First-principles data

r²SCAN gives monoclinic TaCl3 (C2/m, monoclinic) a m_spin(Ta) of 0.00 Bohr magnetons.
HSEsol gives C15 TaV2 (Fd-3m) a m_spin(Ta) of 0.03 Bohr magnetons and a m_spin(V) of 0.13 Bohr magnetons.